With vdW-DF2, we obtain for HfCp(NMe2)3 adsorbed on bare Rh(111) (not dissociated, surface concentration 1.01E14 cm-2) a shortest bond from adsorbate N to surface Rh of 2.25 Å.